crystal; symmetry; theory; size of the Mn NMR quadrupolar coupling CQ [MHz]; highest Mn NQR frequency [MHz]
MnCaF4; C2/c; r2SCAN+U; 23.7; 6.68